First-principles data

When an O atom (bonded to 2 Ga and 1 Zn; 2.86 Å from the defect) at interstitial H (charge -1; as H on metal; nearest metals Ga at 1.7 Å, Zn at 1.8 Å, Zn at 2.3 Å, Ga at 2.4 Å and Ga at 3.5 Å) in amorphous In-Ga-Zn oxide (In:Ga:Zn = 1:1:2) is calculated with LAK on r2SCAN geometries (remark: such values missed their lab check; a learned potential made the glass; usually not the lowest form at this charge), the quadrupole coupling C_Q of ¹⁷O is 5.01 MHz.
When an O atom (bonded to 3 In; 1.74 Å from the defect) at interstitial H (charge -1; as a hydroxyl; nearest metals In at 2.3 Å, Zn at 2.4 Å, In at 2.5 Å, In at 2.7 Å and In at 2.9 Å) in amorphous In-Ga-Zn oxide (In:Ga:Zn = 10:1:1) is calculated with LAK on r2SCAN geometries (remark: such values missed their lab check; a learned potential made the glass; it may ionize in a larger cell; metals trap two of the electrons, and in HSE06 such forms are almost never as stable as charge +1; includes a lasting rearrangement of the glass), the quadrupole coupling C_Q of ¹⁷O is 4.28 MHz.
When an O atom (bonded to 1 In, 1 Ga and 1 Zn; 3.42 Å from the defect) at interstitial H (charge +1; as a hydroxyl; nearest metals Ga at 2.4 Å, In at 2.6 Å, Ga at 2.7 Å, Zn at 2.9 Å and Ga at 3.2 Å) in amorphous In-Ga-Zn oxide (In:Ga:Zn = 1:3:2) is calculated with r²SCAN (remark: such values missed their lab check; a learned potential made the glass), the quadrupole coupling C_Q of ¹⁷O is 5.39 MHz and the field-gradient asymmetry η is 0.17.
We ran r²SCAN on an O atom (bonded to 1 Ga and 3 Zn at 1.87 to 2.05 Å) in amorphous 1:3:6 indium-gallium-zinc oxide (pristine structure from quench run 8) (remark: such values missed their lab check; a learned potential made the glass) and found that its quadrupole coupling C_Q of ¹⁷O is 2.41 MHz and its field-gradient asymmetry η is 0.89.
We ran HSE06 on r2SCAN geometries on an O atom (bonded to 4 In; 3.48 Å from the defect) at an O vacancy holding one H (charge +1; as H on metal; the missing O was bonded to 2 In and 2 Zn; nearest metals Zn at 1.8 Å, Zn at 2.0 Å, In at 2.1 Å, In at 3.0 Å and In at 3.7 Å) in amorphous In-Zn-O with In:Zn = 2:1 (remark: such values missed their lab check; a learned potential made the glass; includes a lasting rearrangement of the glass) and found that its quadrupole coupling C_Q of ¹⁷O is 1.77 MHz.
We ran r²SCAN on an O atom (bonded to 2 In and 1 Ga; 3.04 Å from the defect) at an O vacancy holding one H (charge +1; as H on metal; the missing O was bonded to 1 In and 2 Ga; nearest metals Ga at 1.6 Å, In at 2.1 Å, Ga at 2.1 Å, In at 3.5 Å and Ga at 3.7 Å) in amorphous In-Ga-O with In:Ga = 1:1 (remark: such values missed their lab check; a learned potential made the glass) and found that its quadrupole coupling C_Q of ¹⁷O is 2.81 MHz and its field-gradient asymmetry η is 0.61.
We ran r²SCAN on an O atom (bonded to 3 In and 1 Zn; 3.29 Å from the defect) at an O vacancy (charge +2; the missing O was bonded to 1 In and 3 Zn; nearest metals Zn at 2.3 Å, In at 2.4 Å, Zn at 2.8 Å, Zn at 2.9 Å and Zn at 3.0 Å) in amorphous In-Zn-O with In:Zn = 1:2 (remark: such values missed their lab check; a learned potential made the glass) and found that its quadrupole coupling C_Q of ¹⁷O is -2.69 MHz and its field-gradient asymmetry η is 0.71.
We ran r²SCAN on an O atom (bonded to 1 In and 2 Ga; 2.99 Å from the defect) at an O vacancy holding one H (charge +1; as H on metal; the missing O was bonded to 1 In and 2 Ga; nearest metals Ga at 1.8 Å, In at 2.3 Å, Ga at 3.0 Å, Ga at 3.6 Å and Ga at 3.7 Å) in amorphous In-Ga-O with In:Ga = 1:5 (remark: such values missed their lab check; a learned potential made the glass; includes a lasting rearrangement of the glass) and found that its quadrupole coupling C_Q of ¹⁷O is 5.04 MHz and its field-gradient asymmetry η is 0.28.
We ran r²SCAN on an O atom (bonded to 3 In and 1 Ga at 1.86 to 2.33 Å) in amorphous In-Ga oxide (In:Ga = 3:1) (defect-free, quenched sample 7) (remark: such values missed their lab check; a learned potential made the glass) and found that its quadrupole coupling C_Q of ¹⁷O is -2.15 MHz and its field-gradient asymmetry η is 0.51.
We ran r²SCAN on an O atom (bonded to 1 In and 2 Ga; 2.80 Å from the defect) at interstitial H (charge +1; as a hydroxyl; nearest metals In at 2.5 Å, Ga at 2.6 Å, In at 2.7 Å, In at 2.7 Å and In at 2.7 Å) in amorphous 3:1:1 indium-gallium-zinc oxide (remark: such values missed their lab check; a learned potential made the glass) and found that its quadrupole coupling C_Q of ¹⁷O is 5.11 MHz and its field-gradient asymmetry η is 0.42.
When an O atom (bonded to 1 Ga and 3 Zn; 3.38 Å from the defect) at interstitial H (charge -1; as a hydroxyl; nearest metals Ga at 2.3 Å, Zn at 2.4 Å, Ga at 2.6 Å, Ga at 2.7 Å and Zn at 2.8 Å) in amorphous Ga-Zn-O with Ga:Zn = 1:2 is calculated with HSE06 on r2SCAN geometries (remark: such values missed their lab check; a learned potential made the glass; it may ionize in a larger cell; metals trap two of the electrons, and in HSE06 such forms are almost never as stable as charge +1), the quadrupole coupling C_Q of ¹⁷O is -2.91 MHz.
We ran HSE06 on r2SCAN geometries on an O atom (neighbours Ga at 1.87 Å (which has 4 O), In at 2.08 Å (5 O), In at 2.19 Å (6 O); 3.76 Å from the defect) at an O vacancy (charge 0; the missing O was bonded to 2 In, 1 Ga and 1 Zn; nearest metals Zn at 1.5 Å, Ga at 1.6 Å, In at 2.7 Å, In at 2.7 Å and Zn at 3.2 Å) in amorphous 2:1:2 indium-gallium-zinc oxide (remark: such values missed their lab check; a learned potential made the glass) and found that its quadrupole coupling C_Q of ¹⁷O is 4.03 MHz and its field-gradient asymmetry η is 0.32.
When an O atom (bonded to 4 In; to 3 In without the defect; 3.41 Å from the defect) at an O vacancy with one H 4.2 Å away (charge -1; as H on metal; the missing O was bonded to 2 In and 2 Ga; the metals nearest to the vacant site are In at 1.6 Å, Zn at 1.8 Å, Ga at 1.9 Å, Ga at 3.1 Å and Ga at 3.6 Å) in amorphous 2:3:1 indium-gallium-zinc oxide is calculated with HSE06 on r2SCAN geometries (remark: such values missed their lab check; a learned potential made the glass; it may ionize in a larger cell; metals trap two of the electrons, and in HSE06 such forms are almost never as stable as charge +1), the quadrupole coupling C_Q of ¹⁷O is 2.91 MHz.
When an O atom (bonded to 2 In and 2 Zn at 1.88 to 2.22 Å) in amorphous In-Ga-Zn oxide (In:Ga:Zn = 2:1:3) (defect-free, quenched sample 3) is calculated with HSE06 on r2SCAN geometries (remark: such values missed their lab check; a learned potential made the glass), the quadrupole coupling C_Q of ¹⁷O is 3.41 MHz.
We ran LAK on r2SCAN geometries on an O atom (bonded to 3 Ga; 2.30 Å from the defect) at interstitial H (charge -1; as H on metal; nearest metals Ga at 1.6 Å, Ga at 2.0 Å, Ga at 2.7 Å, Ga at 2.9 Å and Ga at 2.9 Å) in amorphous Ga2O3 (remark: such values missed their lab check; a learned potential made the glass; usually not the lowest form at this charge) and found that its quadrupole coupling C_Q of ¹⁷O is 5.45 MHz.
When an O atom (bonded to 3 In; 2.24 Å from the defect) at an O vacancy with one H 4.0 Å away (charge -1; as H on metal; the missing O was bonded to 2 In and 1 Ga; the metals nearest to the vacant site are Zn at 1.7 Å, In at 2.0 Å, In at 2.5 Å, Zn at 3.0 Å and Ga at 3.5 Å) in a-InGaZnO4 (cooling rate 270 K/ps) is calculated with HSE06 on r2SCAN geometries (remark: such values missed their lab check; a learned potential made the glass; it may ionize in a larger cell; metals trap two of the electrons, and in HSE06 such forms are almost never as stable as charge +1), the quadrupole coupling C_Q of ¹⁷O is 5.80 MHz.
When an O atom (bonded to 3 Ga; 3.12 Å from the defect) at an O vacancy holding one H (charge -1; as H on metal; the missing O was bonded to 3 Ga; nearest metals Ga at 1.8 Å, Ga at 1.8 Å, Ga at 2.5 Å, Ga at 3.4 Å and Ga at 3.7 Å) in amorphous Ga-Zn-O with Ga:Zn = 5:1 is calculated with r²SCAN (remark: such values missed their lab check; a learned potential made the glass; metals trap two of the electrons), the quadrupole coupling C_Q of ¹⁷O is 6.44 MHz and the field-gradient asymmetry η is 0.22.
When an O atom (bonded to 3 In and 1 Ga; to 2 In and 1 Ga without the defect; 2.41 Å from the defect) at an O vacancy (charge +2; the missing O was bonded to 2 In and 2 Ga; nearest metals In at 1.8 Å, Ga at 2.1 Å, In at 2.2 Å, Ga at 2.6 Å and Ga at 3.4 Å) in amorphous In-Ga-O with In:Ga = 2:1 is calculated with HSE06 on r2SCAN geometries (remark: such values missed their lab check; a learned potential made the glass; includes a lasting rearrangement of the glass), the quadrupole coupling C_Q of ¹⁷O is 4.41 MHz.
We ran r²SCAN on an O atom (bonded to 3 In at 2.13 to 2.21 Å) in amorphous In-Zn oxide (In:Zn = 5:1) (defect-free, quenched sample 4) (remark: such values missed their lab check; a learned potential made the glass) and found that its quadrupole coupling C_Q of ¹⁷O is -2.23 MHz and its field-gradient asymmetry η is 0.74.
We ran r²SCAN on an O atom (neighbours Zn at 1.91 Å (which has 4 O), Zn at 2.02 Å (5 O), In at 2.07 Å (3 O); 3.0 Å from the defect) at an O vacancy holding one H (charge -1; as H on metal; the missing O was bonded to 3 In and 1 Zn; nearest metals Zn at 1.8 Å, In at 1.9 Å, Zn at 2.0 Å, In at 2.8 Å and In at 3.7 Å) in amorphous In-Zn-O with In:Zn = 1:3 (remark: such values missed their lab check; a learned potential made the glass; it may ionize in a larger cell; metals trap two of the electrons, and in HSE06 such forms are almost never as stable as charge +1; includes a lasting rearrangement of the glass) and found that its quadrupole coupling C_Q of ¹⁷O is 5.52 MHz and its field-gradient asymmetry η is 0.30.
We ran HSE06 on r2SCAN geometries on an O atom (bonded to 3 In and 1 Zn; 2.82 Å from the defect) at interstitial H (charge -1; as a hydroxyl; nearest metals Zn at 2.6 Å, In at 2.7 Å, Ga at 2.8 Å, In at 2.9 Å and In at 2.9 Å) in amorphous 5:1:6 indium-gallium-zinc oxide (remark: such values missed their lab check; a learned potential made the glass; it may ionize in a larger cell; metals trap two of the electrons, and in HSE06 such forms are almost never as stable as charge +1) and found that its quadrupole coupling C_Q of ¹⁷O is 1.62 MHz.
We ran HSE06 on r2SCAN geometries on an O atom (bonded to 1 Ga and 3 Zn; 2.78 Å from the defect) (the lower in coupling of 2 such) at an O vacancy holding one H (charge -1; as H on metal; the missing O was bonded to 2 Ga and 1 Zn; nearest metals Ga at 1.6 Å, Zn at 2.0 Å, Ga at 2.9 Å, Zn at 3.0 Å and Zn at 3.3 Å) in amorphous Ga-Zn oxide (Ga:Zn = 1:5) (remark: such values missed their lab check; a learned potential made the glass; metals trap two of the electrons, and in HSE06 such forms are almost never as stable as charge +1) and found that its quadrupole coupling C_Q of ¹⁷O is -3.66 MHz.
We ran LAK on r2SCAN geometries on an O atom (bonded to 1 In and 2 Ga; 2.37 Å from the defect) at interstitial H (charge +1; as a hydroxyl; nearest metals Ga at 2.5 Å, Ga at 2.7 Å, Ga at 2.7 Å, In at 2.7 Å and Ga at 3.3 Å) in amorphous In-Ga-O with In:Ga = 1:2 (remark: such values missed their lab check; a learned potential made the glass) and found that its quadrupole coupling C_Q of ¹⁷O is 5.24 MHz.
We ran HSE06 on r2SCAN geometries on an O atom (bonded to 1 In and 2 Ga; to 2 In and 2 Ga without the defect; 3.05 Å from the defect) at interstitial H (charge +1; as a hydroxyl; nearest metals Ga at 2.4 Å, Zn at 2.5 Å, Ga at 2.8 Å, Zn at 2.9 Å and Ga at 3.1 Å) in amorphous 3:2:1 indium-gallium-zinc oxide (remark: such values missed their lab check; a learned potential made the glass) and found that its quadrupole coupling C_Q of ¹⁷O is 5.87 MHz.
When an O atom (bonded to 2 Ga and 1 Zn; 1.63 Å from the defect) at an O vacancy holding two H (charge +2; as one H on metal and a hydroxyl; the missing O was bonded to 3 Ga and 1 Zn; nearest metals Ga at 1.8 Å, Ga at 2.0 Å, Ga at 2.4 Å, Zn at 2.7 Å and Ga at 3.5 Å) in amorphous In-Ga-Zn oxide (In:Ga:Zn = 1:4:1) is calculated with r²SCAN (remark: such values missed their lab check; a learned potential made the glass), the quadrupole coupling C_Q of ¹⁷O is 4.30 MHz and the field-gradient asymmetry η is 0.79.
We ran HSE06 on r2SCAN geometries on an O atom (bonded to 2 In and 1 Ga at 1.84 to 2.10 Å) in amorphous 4:1:1 indium-gallium-zinc oxide (pristine structure from quench run 5) (remark: such values missed their lab check; a learned potential made the glass) and found that its quadrupole coupling C_Q of ¹⁷O is 6.27 MHz.
We ran LAK on r2SCAN geometries on an O atom (bonded to 2 Ga and 1 Zn; 2.49 Å from the defect) at interstitial H (charge -1; as H on metal; nearest metals Ga at 1.5 Å, Zn at 2.1 Å, Ga at 2.7 Å, Zn at 2.9 Å and Ga at 3.1 Å) in amorphous Ga-Zn-O with Ga:Zn = 1:1 (remark: such values missed their lab check; a learned potential made the glass; usually not the lowest form at this charge) and found that its quadrupole coupling C_Q of ¹⁷O is 4.89 MHz.
When an O atom (neighbours Zn at 1.93 Å (which has 4 O), Zn at 1.95 Å (4 O), Zn at 1.99 Å (4 O), Zn at 2.04 Å (3 O); 2.34 Å from the defect) at an O vacancy holding one H (charge -1; as H on metal; the missing O was bonded to 1 In and 3 Zn; nearest metals Zn at 1.6 Å, Zn at 1.9 Å, In at 2.1 Å, Zn at 2.5 Å and Zn at 3.1 Å) in amorphous In-Zn oxide (In:Zn = 1:5) is calculated with r²SCAN (remark: such values missed their lab check; a learned potential made the glass; it may ionize in a larger cell; metals trap two of the electrons, and in HSE06 such forms are almost never as stable as charge +1), the quadrupole coupling C_Q of ¹⁷O is -1.35 MHz and the field-gradient asymmetry η is 0.53.
When an O atom (bonded to 2 In and 1 Zn at 2.02 to 2.05 Å) in amorphous 5:1:3 indium-gallium-zinc oxide (pristine structure from quench run 5) is calculated with r²SCAN (remark: such values missed their lab check; a learned potential made the glass; the sign means little, as η is near 1), the quadrupole coupling C_Q of ¹⁷O is 4.12 MHz and the field-gradient asymmetry η is 0.91.
We ran LAK on r2SCAN geometries on an O atom (neighbours Ga at 1.91 Å (which has 4 O), Ga at 1.94 Å (4 O), Zn at 2.04 Å (4 O), In at 2.28 Å (5 O); 3.13 Å from the defect) at an O vacancy holding one H (charge +1; as H on metal; the missing O was bonded to 2 In and 2 Zn; nearest metals In at 1.9 Å, Zn at 2.0 Å, Zn at 2.2 Å, In at 3.0 Å and Ga at 3.0 Å) in amorphous 1:1:4 indium-gallium-zinc oxide (remark: such values missed their lab check; a learned potential made the glass) and found that its quadrupole coupling C_Q of ¹⁷O is -2.52 MHz and its field-gradient asymmetry η is 0.64.
We ran HSE06 on r2SCAN geometries on an O atom (bonded to 2 In and 1 Zn; 3.45 Å from the defect) at an O vacancy holding one H (charge -1; as H on metal; the missing O was bonded to 1 In, 1 Ga and 1 Zn; nearest metals Ga at 1.5 Å, In at 1.9 Å, Zn at 2.4 Å, Ga at 3.4 Å and Ga at 3.6 Å) in amorphous In-Ga-Zn oxide (In:Ga:Zn = 2:1:1) (remark: such values missed their lab check; a learned potential made the glass; it may ionize in a larger cell; metals trap two of the electrons, and in HSE06 such forms are almost never as stable as charge +1) and found that its quadrupole coupling C_Q of ¹⁷O is 4.71 MHz.
When an O atom (neighbours Zn at 1.90 Å (which has 4 O), Zn at 1.96 Å (3 O), In at 2.05 Å (6 O), Zn at 2.29 Å (4 O); 2.52 Å from the defect) at an O vacancy with one H 2.3 Å away (charge -1; as H on metal; the missing O was bonded to 1 In and 3 Zn; the metals nearest to the vacant site are In at 1.9 Å, Zn at 2.0 Å, Zn at 2.2 Å, Zn at 2.2 Å and In at 3.0 Å) in amorphous In-Zn-O with In:Zn = 1:1 is calculated with r²SCAN (remark: such values missed their lab check; a learned potential made the glass; it may ionize in a larger cell; metals trap two of the electrons, and in HSE06 such forms are almost never as stable as charge +1), the quadrupole coupling C_Q of ¹⁷O is 1.89 MHz and the field-gradient asymmetry η is 0.63.